First-principles data

## the gas-phase reaction WO2(NEt2)2 → WO2(NEt2) + NEt2
a collision-limit estimate on CCSD(T)//PBE0-D3(BJ) results
remark: not checked against measurements
upper bound on log10(k∞/s⁻¹) at 200 °C: -20.2
upper bound on log10(k∞/s⁻¹) at 300 °C: -13.0
upper bound on log10(k∞/s⁻¹) at 400 °C: -8.0

## gas-phase reaction TiCl3(NEtMe) → TiCl2(NEtMe) + Cl
a collision-limit estimate on ωB97M(2)//PBE0-D3(BJ) results
remark: not checked against measurements
upper bound on log10(k∞/s⁻¹) at 200 °C: -28.0
upper bound on log10(k∞/s⁻¹) at 300 °C: -20.1
upper bound on log10(k∞/s⁻¹) at 400 °C: -14.6

## gas-phase reaction SiH2(NEt2)2 → SiH2(NEt2) + NEt2
a collision-limit estimate on PBE0-D3(BJ) results
remark: not checked against measurements
upper bound on log10(k∞/s⁻¹) at 200 °C: -19.3
upper bound on log10(k∞/s⁻¹) at 300 °C: -12.3
upper bound on log10(k∞/s⁻¹) at 400 °C: -7.4

## gas-phase reaction AlMe2(NSi2H6) → AlMe2 + NSi2H6, NSi2H6: disilylamido
a collision-limit estimate on PBE0-D3(BJ) results
remark: not checked against measurements
upper bound on log10(k∞/s⁻¹) at 200 °C: -31.4
upper bound on log10(k∞/s⁻¹) at 300 °C: -22.6
upper bound on log10(k∞/s⁻¹) at 400 °C: -16.4

## gas-phase reaction Ru(PhEt)(cod) → Ru(cod) + PhEt, PhEt: ethylbenzene, cod: 1,5-cyclooctadiene
a collision-limit estimate on PBE0-D3(BJ) results
remark: not checked against measurements
upper bound on log10(k∞/s⁻¹) at 200 °C: -6.6
upper bound on log10(k∞/s⁻¹) at 300 °C: -1.9
upper bound on log10(k∞/s⁻¹) at 400 °C: 1.4

## the gas-phase reaction BMe2(NH2) → BMe2 + NH2
a collision-limit estimate on ωB97M(2)//PBE0-D3(BJ) results
remark: not checked against measurements
upper bound on log10(k∞/s⁻¹) at 200 °C: -44.1
upper bound on log10(k∞/s⁻¹) at 300 °C: -33.0
upper bound on log10(k∞/s⁻¹) at 400 °C: -25.2

## gas-phase reaction GeCl3(OH) → GeCl2(OH) + Cl
a collision-limit estimate on CCSD(T)//PBE0-D3(BJ) results
remark: not checked against measurements
upper bound on log10(k∞/s⁻¹) at 200 °C: -24.7
upper bound on log10(k∞/s⁻¹) at 300 °C: -17.4
upper bound on log10(k∞/s⁻¹) at 400 °C: -12.2

## gas-phase reaction GaCl3(OH2) → GaCl3 + H2O
a collision-limit estimate on ωB97M(2)//PBE0-D3(BJ) results
remark: not checked against measurements
upper bound on log10(k∞/s⁻¹) at 200 °C: 7.9
upper bound on log10(k∞/s⁻¹) at 300 °C: 9.3
upper bound on log10(k∞/s⁻¹) at 400 °C: 10.3

## gas-phase reaction Zr(NMe2)3(SH) → Zr(NMe2)3 + SH
a collision-limit estimate on ωB97M-V//PBE0-D3(BJ) results
remark: not checked against measurements
upper bound on log10(k∞/s⁻¹) at 200 °C: -27.5
upper bound on log10(k∞/s⁻¹) at 300 °C: -19.7
upper bound on log10(k∞/s⁻¹) at 400 °C: -14.2

## gas-phase reaction MoCl4(NH2) → MoCl4 + NH2
a collision-limit estimate on ωB97M-V//PBE0-D3(BJ) results
remark: not checked against measurements
upper bound on log10(k∞/s⁻¹) at 200 °C: -4.1
upper bound on log10(k∞/s⁻¹) at 300 °C: -0.2
upper bound on log10(k∞/s⁻¹) at 400 °C: 2.4

## gas-phase reaction Ti(NH2)(NMe2)3 → Ti(NMe2)3 + NH2
a collision-limit estimate on ωB97M(2)//PBE0-D3(BJ) results
remark: not checked against measurements
upper bound on log10(k∞/s⁻¹) at 200 °C: -24.8
upper bound on log10(k∞/s⁻¹) at 300 °C: -17.5
upper bound on log10(k∞/s⁻¹) at 400 °C: -12.3

## gas-phase reaction [BCl2(NH2)]2 → 2 BCl2(NH2)
a collision-limit estimate on CCSD(T)//PBE0-D3(BJ) results
remark: not checked against measurements
upper bound on log10(k∞/s⁻¹) at 200 °C: 12.5